Computed values

Cu2 In1 Sb1 in P6̄m2 was studied in PBE, where its theoretical VBM–CBM gap equals 0.0 eV.